First-principles data

According to hybrid DFT (HSE06), C<sub>N</sub>–C<sub>N</sub> in sinoite (disilicon dinitride oxide) (lowest-energy structure taken separately for each charge) (remark: the supercell may bias an open shell's anisotropy; not checked against measurements) has a lowest principal value of the defect elastic dipole, q = -1, Fermi energy at the valence-band maximum (expansion positive) of 7.5 eV, a middle eigenvalue of the elastic dipole tensor, charge state -1, E<sub>F</sub> at the valence band maximum (positive for lattice expansion) of 10.2 eV and an elastic dipole tensor, max. principal value (q = -1, E<sub>F</sub> at VBM, > 0 for expansion) of 14.8 eV.
According to hybrid DFT (HSE06), Sc<sub>Zr</sub>–Cl<sub>O</sub> in monoclinic zirconia in P2<sub>1</sub>/c (lowest-energy structure taken separately for each charge) (remark: not checked against measurements) has a minimum principal component of the elastic dipole tensor for q = 0 (positive = expansive) of -0.6 eV, a second-largest principal component of the elastic dipole tensor for charge state 0 (positive if the defect expands the lattice) of 9.6 eV and a P<sub>1</sub> in the 0 charge state (elastic dipole principal values ordered P<sub>1</sub> ≥ P<sub>2</sub> ≥ P<sub>3</sub>, positive for dilatation of the crystal) of 20.1 eV.
At the hybrid DFT (HSE06) level, Al on Hf's site next to S on O's site in monoclinic HfO2 in P21/c (in its lowest form at each charge) (remark: not checked against measurements) shows a lowest principal value of the defect elastic dipole, q = -1, Fermi energy at the valence-band maximum (expansion positive) of 6.2 eV, a middle eigenvalue of the elastic dipole tensor, charge state -1, E<sub>F</sub> at the valence band maximum (positive for lattice expansion) of 12.7 eV and an elastic dipole tensor, max. principal value (q = -1, E<sub>F</sub> at VBM, > 0 for expansion) of 19.3 eV.
According to DFT (r2SCAN), the Hf<sub>i</sub> defect in θ-alumina (most stable configuration on the diffusion path) (remark: depends on the cell's size; a rival form or path lies close; not checked against measurements) has a lowest principal value of the defect elastic dipole, q = +2, Fermi energy at the valence-band maximum (expansion positive) of 25.4 eV, a middle eigenvalue of the elastic dipole tensor, charge state +2, E<sub>F</sub> at the valence band maximum (positive for lattice expansion) of 34.7 eV and an elastic dipole tensor, max. principal value (q = +2, E<sub>F</sub> at VBM, > 0 for expansion) of 47.2 eV.
According to DD-r2SCAN, O<sub>As</sub>–Be<sub>Ga</sub> in gallium arsenide (lowest-energy structure taken separately for each charge) has a minimum principal component of the elastic dipole tensor for q = 0 (positive = expansive) of -16.0 eV, a second-largest principal component of the elastic dipole tensor for charge state 0 (positive if the defect expands the lattice) of -16.0 eV and a P<sub>1</sub> in the 0 charge state (elastic dipole principal values ordered P<sub>1</sub> ≥ P<sub>2</sub> ≥ P<sub>3</sub>, positive for dilatation of the crystal) of -2.8 eV.
At the DD-r2SCAN level, the complex formed by a C self-interstitial and substitutional vanadium on the Si site in 4H-silicon carbide (lowest-energy structure taken separately for each charge) (remark: not checked against measurements) shows a lowest principal value of the defect elastic dipole, q = -1, Fermi energy at the valence-band maximum (expansion positive) of 11.8 eV, a middle eigenvalue of the elastic dipole tensor, charge state -1, E<sub>F</sub> at the valence band maximum (positive for lattice expansion) of 11.8 eV and an elastic dipole tensor, max. principal value (q = -1, E<sub>F</sub> at VBM, > 0 for expansion) of 37.4 eV.
According to HSEsol, Y<sub>Hf</sub>–Y<sub>Hf</sub> in hafnon (hafnium silicate) (lowest-energy structure taken separately for each charge) (remark: the supercell may bias an open shell's anisotropy; not checked against measurements) has a lowest principal value of the defect elastic dipole, q = -1, Fermi energy at the valence-band maximum (expansion positive) of 24.7 eV, a middle eigenvalue of the elastic dipole tensor, charge state -1, E<sub>F</sub> at the valence band maximum (positive for lattice expansion) of 27.1 eV and an elastic dipole tensor, max. principal value (q = -1, E<sub>F</sub> at VBM, > 0 for expansion) of 28.2 eV.
According to hybrid DFT (HSE06), H<sub>i</sub>–Mg<sub>Al</sub> in rhombohedral lanthanum aluminate (lowest-energy structure taken separately for each charge) (remark: rough, as the host's stress is far from linear; the supercell may bias an open shell's anisotropy; not checked against measurements) has a lowest principal value of the defect elastic dipole, q = +1, Fermi energy at the valence-band maximum (expansion positive) of 6.8 eV, a middle eigenvalue of the elastic dipole tensor, charge state +1, E<sub>F</sub> at the valence band maximum (positive for lattice expansion) of 14.7 eV and an elastic dipole tensor, max. principal value (q = +1, E<sub>F</sub> at VBM, > 0 for expansion) of 19.8 eV.